LDA gives GaAlN₂(1 0 0) surface in Pmn2₁ (9.4 Å slab) an electron affinity χ of 3.73 eV.

r²SCAN+D3(BJ) gives the (001) surface of Li9Bi2Sb in Immm (21.0 Å film) an electron affinity χ of 3.05 eV.

HSE06@PBE predicts that the (010) surface of CdHgZnTe3 in Cm (4.6 Å film) has an electron affinity χ of 3.31 eV.

HSE06 predicts that the Bi_Se defect (site 3 of 5) in a sheet of Sn₃SSe₅ (site fraction 1/15) (remark: doubtful) has an electron affinity χ of 5.31 eV.

PBE+D3 gives a 2D slab of SnGeSe₄ in P2/m (1 monolayer) an electron affinity χ of 5.48 eV.

PW91 gives the (100) surface of ZrTiO4 in Pmn21 (7.8 Å film) an electron affinity χ of 3.53 eV.

HSE06@PBE gives a 2D slab of InGa₃Se₂S₂ in Pm (2 ML) an electron affinity χ of 3.79 eV.

HSEsol gives InAlAsSb(112̄0) surface in P3m1 (10.8 Å slab) an electron affinity χ of 3.87 eV.

LDA gives In₂AlPAs₂(0 1 0) surface in Cm (8.4 Å slab) an electron affinity χ of 4.14 eV.

LDA predicts that a 2D slab of CdPbO₂ in P4mm (2 ML) (remark: doubtful) has an electron affinity χ of 2.54 eV.

r²SCAN gives a sheet of beta-GaS in P63/mmc (1 layer) an electron affinity χ of 3.66 eV.

PBEsol gives AgTlTe(0 1 0) surface in Pnma (7.3 Å slab) an electron affinity χ of 4.00 eV.